Calculated properties

When a zirconium interstitial defect (Zr_i) in Si (charge 0, spin 1, about C3v symmetry, nucleus: Si with 4 Si at 2.33 to 2.49 Å and 1 Zr at 2.82 Å, 2.82 Å from the atom with the most spin, mean of 3 alike) is calculated with PBEsol on HSE06 geometries (remark: the ground state is unsure; not fully relaxed; the isotropic part lacks core polarization), the isotropic ²⁹Si hyperfine coupling a is 0.94 MHz and the axial ²⁹Si hyperfine coupling b (A∥ = a + 2b) is -1.58 MHz.